DFT results

| Formula | System | Method | Remark | Result |
|---|---|---|---|---|
| amorphous InGaZnO4 (cooled at 3 K/ps) | O atom (bonded to 1 In, 1 Ga and 1 Zn at 1.85 to 2.22 Å), defect-free, quenched sample 5 | HSE06 on r2SCAN geometries | such values missed their lab check; a learned potential made the glass | electric quadrupole coupling constant C_Q of the O-17 nucleus 3.82 MHz |
| amorphous mixed oxide of indium, gallium and zinc in the atomic proportions 3:1:1 | O atom (bonded to 2 In and 2 Zn; to 1 In and 2 Zn without the defect; 3.28 Å from the defect) at an O vacancy (charge +2; the missing O was bonded to 4 In; nearest metals In at 2.3 Å, In at 2.4 Å, In at 2.5 Å, In at 2.6 Å and In at 3.6 Å) | LAK on r2SCAN geometries | such values missed their lab check; a learned potential made the glass; the sign means little, as η is near 1 | electric quadrupole coupling constant C_Q of the O-17 nucleus 2.73 MHz |
| amorphous mixed oxide of indium, gallium and zinc in the atomic proportions 10:1:1 | O atom (bonded to 3 In; 2.75 Å from the defect) at interstitial H (charge -1; as H on metal; nearest metals In at 1.8 Å, In at 2.7 Å, In at 2.7 Å, In at 3.1 Å and In at 3.1 Å) | r²SCAN | such values missed their lab check; a learned potential made the glass; usually not the lowest form at this charge | electric quadrupole coupling constant C_Q of the O-17 nucleus 3.97 MHz; η$_{Q}$ 0.64 |
| Ga$_{2}$O$_{3}$ with an amorphous structure | O atom (neighbours Ga at 1.78 Å (which has 4 O), Ga at 1.82 Å (4 O); 2.53 Å from the defect) at interstitial H (charge -1; as H on metal; nearest metals Ga at 1.6 Å, Ga at 2.2 Å, Ga at 2.5 Å, Ga at 2.6 Å and Ga at 3.2 Å) | HSE06 on r2SCAN geometries | such values missed their lab check; a learned potential made the glass; usually not the lowest form at this charge; includes a lasting rearrangement of the glass; the sign means little, as η is near 1 | electric quadrupole coupling constant C_Q of the O-17 nucleus -5.04 MHz; η$_{Q}$ 0.92 |
| amorphous In-Ga oxide (In:Ga = 3:1) | O atom (neighbours In at 2.04 Å (which has 6 O), In at 2.06 Å (5 O), In at 2.07 Å (3 O); 3.63 Å from the defect) at an O vacancy (charge 0; the missing O was bonded to 4 In; nearest metals In at 1.8 Å, In at 2.2 Å, In at 2.3 Å, In at 2.4 Å and Ga at 3.6 Å) | r²SCAN | such values missed their lab check; a learned potential made the glass | electric quadrupole coupling constant C_Q of the O-17 nucleus 4.74 MHz; η$_{Q}$ 0.58 |
| amorphous In-Ga-Zn oxide (In:Ga:Zn = 4:2:3) | O atom (bonded to 2 In and 1 Zn; 3.06 Å from the defect) at an O vacancy holding two H (charge +2; as one H on metal and a hydroxyl; the missing O was bonded to 4 In; nearest metals In at 2.1 Å, In at 2.3 Å, In at 2.6 Å, In at 2.6 Å and In at 3.3 Å) | LAK on r2SCAN geometries | such values missed their lab check; a learned potential made the glass | electric quadrupole coupling constant C_Q of the O-17 nucleus 3.64 MHz |
| non-crystalline In-Zn oxide of metal composition In:Zn = 1:1 | O atom (bonded to 3 In and 1 Zn; 3.02 Å from the defect) at interstitial H (charge -1; as a hydroxyl; nearest metals In at 2.6 Å, In at 2.7 Å, In at 2.7 Å, Zn at 2.9 Å and Zn at 3.1 Å) | LAK on r2SCAN geometries | such values missed their lab check; a learned potential made the glass; metals trap two of the electrons, and in HSE06 such forms are almost never as stable as charge +1; includes a lasting rearrangement of the glass | electric quadrupole coupling constant C_Q of the O-17 nucleus -1.87 MHz |
| amorphous In-Ga oxide (In:Ga = 1:5) | O atom (neighbours Ga at 1.83 Å (which has 4 O), Ga at 2.01 Å (5 O), In at 2.24 Å (5 O); 3.27 Å from the defect) at an O vacancy (charge 0; the missing O was bonded to 2 In and 2 Ga; nearest metals In at 2.0 Å, In at 2.0 Å, Ga at 2.1 Å, Ga at 2.5 Å and Ga at 3.1 Å) | LAK on r2SCAN geometries | such values missed their lab check; a learned potential made the glass | electric quadrupole coupling constant C_Q of the O-17 nucleus -4.58 MHz; η$_{Q}$ 0.75 |
| amorphous mixed oxide of indium, gallium and zinc in the atomic proportions 2:1:2 | O atom (bonded to 2 In and 2 Zn; 3.76 Å from the defect) at an O vacancy holding one H (charge -1; as H on metal; the missing O was bonded to 1 In, 1 Ga and 2 Zn; nearest metals Ga at 1.5 Å, In at 1.9 Å, Zn at 2.2 Å, In at 3.0 Å and In at 3.6 Å) | HSE06 on r2SCAN geometries | such values missed their lab check; a learned potential made the glass; metals trap two of the electrons, and in HSE06 such forms are almost never as stable as charge +1 | electric quadrupole coupling constant C_Q of the O-17 nucleus -2.05 MHz |
| In$_{2}$O$_{3}$ with an amorphous structure | O atom (bonded to 4 In; 3.98 Å from the defect) at interstitial H (charge +1; as a hydroxyl; nearest metals In at 2.7 Å, In at 2.8 Å, In at 3.1 Å, In at 3.2 Å and In at 3.2 Å) | r²SCAN | such values missed their lab check; a learned potential made the glass; includes a lasting rearrangement of the glass | electric quadrupole coupling constant C_Q of the O-17 nucleus -2.11 MHz; η$_{Q}$ 0.77 |
| amorphous In-Ga-Zn oxide (In:Ga:Zn = 1:3:2) | O atom (bonded to 2 Ga and 2 Zn at 1.89 to 2.04 Å), defect-free, quenched sample 7 | HSE06 on r2SCAN geometries | such values missed their lab check; a learned potential made the glass | electric quadrupole coupling constant C_Q of the O-17 nucleus 2.51 MHz |
| non-crystalline In-Zn oxide of metal composition In:Zn = 1:2 | O atom (bonded to 1 In and 3 Zn; 3.14 Å from the defect) at an O vacancy (charge 0; the missing O was bonded to 2 In and 2 Zn; nearest metals In at 1.5 Å, Zn at 1.9 Å, In at 2.6 Å, Zn at 3.0 Å and Zn at 3.0 Å) | r²SCAN | such values missed their lab check; a learned potential made the glass | electric quadrupole coupling constant C_Q of the O-17 nucleus -2.03 MHz; η$_{Q}$ 0.16 |
| amorphous mixed oxide of indium, gallium and zinc in the atomic proportions 2:2:1 | O atom (bonded to 4 In; 3.04 Å from the defect) at interstitial H (charge +1; as a hydroxyl; nearest metals Ga at 2.5 Å, Ga at 2.5 Å, In at 2.6 Å, Ga at 2.7 Å and In at 3.1 Å) | r²SCAN | such values missed their lab check; a learned potential made the glass | electric quadrupole coupling constant C_Q of the O-17 nucleus -1.92 MHz; η$_{Q}$ 0.24 |
| amorphous mixed oxide of indium, gallium and zinc in the atomic proportions 1:2:1 | O atom (bonded to 3 In and 1 Zn; 2.91 Å from the defect) at an O vacancy holding one H (charge +1; as H on metal; the missing O was bonded to 1 In, 2 Ga and 1 Zn; nearest metals Ga at 1.8 Å, In at 2.0 Å, Ga at 2.5 Å, Zn at 2.6 Å and Ga at 3.7 Å) | HSE06 on r2SCAN geometries | such values missed their lab check; a learned potential made the glass | electric quadrupole coupling constant C_Q of the O-17 nucleus -2.92 MHz |
| amorphous mixed oxide of indium, gallium and zinc in the atomic proportions 2:1:1 | O atom (bonded to 1 In, 1 Ga and 1 Zn at 1.88 to 2.09 Å), quenched sample no. 5, free of defects | HSE06 on r2SCAN geometries | such values missed their lab check; a learned potential made the glass | electric quadrupole coupling constant C_Q of the O-17 nucleus 5.62 MHz |
| amorphous In-Ga-Zn oxide (In:Ga:Zn = 1:1:4) | O atom (bonded to 2 Ga and 1 Zn; 2.48 Å from the defect) at interstitial H (charge -1; as H on metal; nearest metals Ga at 1.5 Å, Ga at 2.3 Å, Zn at 2.5 Å, Zn at 3.0 Å and Ga at 3.1 Å) | LAK on r2SCAN geometries | such values missed their lab check; a learned potential made the glass; usually not the lowest form at this charge | electric quadrupole coupling constant C_Q of the O-17 nucleus 5.86 MHz |